Simulation summary

## diamond-structure Ge (Fd-3m) in which Sb replaces 0.781% of the atoms (N_Sb = 3.4×10²⁰ cm⁻³), periodic dopants in the neutral charge state, undoped r2SCAN lattice vectors, spin-orbit effects omitted, bottom of the conduction band taken at L
TASK on r2SCAN geometries results
remark: the same calculation in HSE06 missed its lab check; the sampled k-points may miss some valleys
EF − EV: 1.052 eV
absorption-edge blueshift: 0.366 eV
optical effective mass of electrons m*_opt: 0.150 m₀
unscreened plasma energy ħω_p: 1.77 eV

## Sn at a Σ = 5 (001) twist boundary in bcc Mo, areal solute density 1/0.99 nm⁻²
RPBE results
remark: only its sign in r2SCAN was checked against measurements
ΔW_sep per solute atom (Rice-Wang), as-cleaved solute site, negative for embrittlement: -1.38 eV

## SiBrCl adspecies on the Si termination of NbSi2(10-12)
rev-vdW-DF2 results
remark: this method missed its lab check
formation energy relative to HCl(g), SiH4(g), HBr(g) and H2(g): -2.28 eV

## N on O's site in amorphous InGaZnO4, at an O site originally bonded to Ga at 1.81 Å, Zn at 2.00 Å, In at 2.10 Å
HISS results
remark: a learned potential made the glass; not checked against measurements, and a related check on crystals missed; a single hole may be bound too weakly; one site in one model
(+1/0) thermodynamic transition level below the conduction band edge: 1.00 eV
(0/-1) thermodynamic transition level below the conduction band edge: 0.98 eV
(+1/0) thermodynamic transition level above the valence band edge: 2.25 eV
(0/-1) thermodynamic transition level above the valence band edge: 2.28 eV

## amorphous HfO2 with 6.7 OH per nm², O atom (bonded to H and C; donating an H bond to O) of intact adsorbed acetic acid, coverage 0.84 per nm²
r2SCAN+rVV10 results
remark: one small patch, and a learned potential made the glass
d(O–H): 1.04 Å
d(O–C): 1.30 Å
H···O distance as donor D in D–H···O: 1.51 Å
height h above the top non-H atom of the adsorbate-free slab: -1.1 Å

## YGaI in P-3m1, r2SCAN structure
PBEsol + Boltzmann transport with a constant mean free path results
remark: the same calculation in r2SCAN missed its lab check; without dispersion, so weakly bound layers or chains may lie too far apart; so anisotropic that a polycrystal's value can lie far from the mean
ordinary low-field Hall coefficient RH for B ∥ a at 295 K (negative for electrons): 38.2 ×10⁻¹⁰ m³/C
low-field ordinary Hall coefficient RH at 295 K for B ∥ c: -44.6 ×10⁻¹⁰ m³/C
directional mean of the ordinary Hall coefficient for ωcτ ≪ 1 at 295 K (RH < 0 for electrons): 10.6 ×10⁻¹⁰ m³/C

## w-AlN, V_Al-mediated Mg_Al diffusion, path: the lowest for long-range travel within one plane, charge -4
HSE06 results
remark: the pair may not be bound; a rival form or path lies close; not checked against measurements
ΔVm (> 0 if the migration barrier rises under compression): -2.2 Å³
slope of migration energy vs. tensile biaxial strain in the (001) plane: 89 meV/%
(∂Em/∂ε)_min over orientations, uniaxial stress along [100], tension positive: -38 meV/%
max. dE_m/dε over orientations (uniaxial stress ∥ [100], tensile ε > 0): 132 meV/%

## dissociation of adsorbed Ta(NH)Cl to adsorbed TaCl and NH on N-terminated ε-TaN(10-11)
optB88-vdW//rev-vdW-DF2 results
remark: this method puts whole depositions too far uphill
ΔE_rxn (species adsorbed separately): 0.30 eV

## rock-salt MgO, B_O
DD-RSH-CAM results
minimum B–Mg interatomic distance in charge state -3: 2.10 Å
Δr(B) from the lattice site, q = -3: 0.00 Å

## Hf at the Cu Σ3 (111)[1-10] symmetric tilt GB (fcc), areal solute density 1/0.66 nm⁻²
RPBE results
remark: the same calculation in r2SCAN missed its lab check
E_seg at the most favorable segregation site, relative to a substitutional site in bulk Cu (negative if bound): 0.04 eV

## tBuOH adsorbed on a free monolayer of MoS2, molecular adsorbate, areal density 0.72 nm⁻²
rev-vdW-DF2//r2SCAN+rVV10 results
remark: not checked against measurements
adsorption energy E_ads (negative = exothermic): -0.33 eV

## W in Im-3m, randomly placed interstitial B atoms, 6.0 per 100 lattice sites
PBEsol results
typical B–B NN distance: 4.12 Å
typical nearest-neighbor distance from B to W: 2.00 Å
typical W–W NN distance: 2.67 Å

## atomic S adsorbed on Si(100)-(2×1), with one H on each dimer atom, coverage of 0.85 nm⁻²
rev-vdW-DF2//r2SCAN+rVV10 results
remark: not checked against measurements; a bond of the surface opens
adsorption energy E_ads (negative = exothermic): -4.45 eV

## oxygen interstitial in an amorphous HfO2 capacitor stack with Pt(111) electrodes, N = 9.9×10¹³ cm⁻², 1.7 Å from the electrode's outermost plane at interface 1
LAK results
remark: one site in one model; the defect moves or rebonds away from this site; includes a wider rearrangement of the stack; run without spin; only its sign was checked against measurements
electron barrier shift (positive for an increase in effective work function): -0.07 eV

## Ru2Al3 in No. 139, V_Ru–F complex, F adjacent to 5 Al
r2SCAN+rVV10 on rescaled r2SCAN geometries results
remark: not checked against measurements
binding energy Eb between the vacancy and the F interstitial (zero-point vibrations omitted, positive if binding is favourable): 3.18 eV
vacancy trap binding energy for the fluorine interstitial (attraction positive, r2SCAN ZPVE included): 3.19 eV

## Ni at the coincidence-site-lattice interface Ru(0001)/β-Si3N4(0001), solute occupying the most compressed Ru site, one per 1.58 nm², surface cells matched 25:3, rotated by 30°, Si3N4 strained 2.6% and 2.6%
r²SCAN results
remark: not checked against measurements; an idealized interface, with no sites tried inside the Si3N4
energy change on moving the solute from a substitutional site in bulk Ru to the segregation site: -0.39 eV

## gaseous TiO(OH)2⁺, doublet, cation of: dihydroxooxotitanium
ωB97X-D3(BJ) results
vibrational zero-point energy: 0.774 eV
min. harmonic vib. freq.: 120 cm-1
highest normal-mode frequency (harmonic): 3847 cm-1

## amorphous In-Ga-Zn oxide (In:Ga:Zn = 2:2:1), In atom (bonded to 5 O; 3.63 Å from the defect) at interstitial H (charge +1; as a hydroxyl; nearest metals Zn at 2.5 Å, Zn at 2.7 Å, Ga at 2.8 Å, In at 2.8 Å and In at 2.9 Å)
r²SCAN results
remark: not checked against measurements; a learned potential made the glass; without the cell's charged background, about 0.2 eV higher per unit of positive charge; with the core hole its sign may differ
initial-state In 1s core-level binding energy shift relative to the In average in the defect-free film: -0.20 eV
initial-state ΔBE(In 1s) vs. the same atom without the defect: 0.14 eV

## gas-phase electron-impact dissociative ionization e + ZnF2 → ZnF⁺ + F + 2e
CCSD(T)//ωB97X-D3(BJ) results
remark: not checked against measurements
minimum energy thermochemically required for the reaction at 0 K: 14.59 eV

## a-GaZnO (Ga:Zn = 2:1), Zn atom (bonded to 4 O; 3.40 Å from the defect) at interstitial H (charge -1; as a hydroxyl; nearest metals Ga at 2.5 Å, Ga at 2.5 Å, Zn at 2.9 Å, Ga at 3.0 Å and Ga at 3.2 Å)
HSE06 on r2SCAN geometries results
remark: such values missed their lab check; a learned potential made the glass; metals trap two of the electrons, and in HSE06 such forms are almost never as stable as charge +1; includes a lasting rearrangement of the glass
zinc-67 quadrupolar coupling C_Q: 26.7 MHz

## O-site N in an o-phase Hf0.5Zr0.5O2 capacitor with W(001) top and bottom electrodes, 1.8 Å from the outermost electrode layer at interface 2, site with 1 W + 2 Zr nearest neighbours, areal density 7.5×10¹³ cm⁻²
PBEsol results
remark: one site in one model; not checked against measurements
E_f at the electrode's EF (N2 and O2 molecule references): 2.84 eV

## Pca2₁ Hf0.5Zr0.5O2 with 3.12% Ge on the cation sites, fully relaxed, one Zr16Hf15GeO64 SQS, uniform shift-across (SA) switching path through Pbcm, O passing through the cation planes
HSE06 on r2SCAN+rVV10 geometries results
remark: not checked against measurements
polarisation switching barrier: 185.7 meV per formula unit

## BP in No. 216, 30° Shockley partial dislocation, Burgers vector 1/6⟨112⟩, line along ⟨110⟩, glide plane (111), core structure: glide set, with its core atoms paired along the line, dipole array with cores 15 Å apart
HSE06 on r2SCAN geometries results
remark: not checked against measurements
total energy per unit length of dislocation line, E_core + Eel + ESF, B/P core average: 0.802 eV/Å

## tetragonal (P42/nmc) ZrO2 with In on 6.25% of the cation sites and compensating vacancies on 1.56% of the O sites, clamped to the polar phase's (001) plane at 0% biaxial strain, in its own lowest orientation, one quasi-random Zr30In2O63 cell
r²SCAN results
remark: not checked against measurements
pseudocubic lattice parameter, shortest axis: 5.080 Å
intermediate pseudocubic lattice constant: 5.097 Å
length of the longest pseudocubic cell edge: 5.285 Å